Computed values

Q: What does PET-OMAD-S (machine-learned potential) give for Li4H3I (No. 221) (remark: doubtful: the cell and its end members may not have kept one structure)?
A: The energy of mixing from LiH and LiI in the Fm-3m structure is 332.9 meV/atom.

Q: What does DFT (LDA) give for Li2HI (P4/mmm) (remark: doubtful: the cell and its end members may not have kept one structure)?
A: The energy of mixing from LiH and LiI in the Fm-3m structure is 310.4 meV/atom.